Computed values

Formula; Symmetry; System; Method; Calculated smallest direct gap [eV]
SnGe₄Si; Imm2; at 4.5 GPa; GW (G₀W₀@r2SCAN); 0.766
KMgCuS₂; P2/c; at 1.5 GPa; DD-RSH-CAM; 4.644